Simulation summary

defect complex of C_O and F near the interface of amorphous Al2O3 on amorphous InGaZnO4, 6.3 Å deep in a-InGaZnO4, measured from interface 2 / TASK (remark: one site in one model; shallow levels aren't counted; includes a wider rearrangement of the stack) / stable charge state at the a-InGaZnO4 VBM: 4 e / stable charge state at the CBM of amorphous InGaZnO4: 3 e
V_O near the a-SiO2/a-InGaZnO4 interface, model 2, interface 1, depth 5.7 Å into a-SiO2, 2 silicon neighbors / DFT-HSE06 (remark: one site in one model; shallow levels aren't counted) / stable charge state at the a-InGaZnO4 VBM: 2 e / stable charge state at the CBM of amorphous InGaZnO4: 0.00 e